{"compound": "Co", "space_group": "P6₃/mmc", "system": "relaxed shear on the (0001) plane in the [1-100] direction at a fixed hydrostatic pressure of −2 GPa, stress and strain measured from equilibrium at that pressure", "method": "PBEsol", "strain enthalpy at 1.4% shear strain [meV/atom]": 0.7, "strain enthalpy at 3.5% shear strain [meV/atom]": 4.3, "strain enthalpy at 7% shear strain [meV/atom]": 16.7, "strain enthalpy at 8.8% shear strain [meV/atom]": 25.0, "strain enthalpy at 9.3% shear strain [meV/atom]": 27.8, "strain enthalpy at 10.5% shear strain [meV/atom]": 33.8}
{"compound": "Ru1 Si1", "space_group": "Pm-3m", "system": "(110)[001] shear with a fixed superimposed hydrostatic pressure of 8 GPa, other stresses relaxed to their hydrostatic values, stress and strain in excess of the hydrostatic preload", "method": "r²SCAN", "strain enthalpy at 1.4% shear strain [meV/atom]": 0.7, "strain enthalpy at 3.5% shear strain [meV/atom]": 4.3, "strain enthalpy at 7% shear strain [meV/atom]": 18.6, "strain enthalpy at 10.5% shear strain [meV/atom]": 43.3}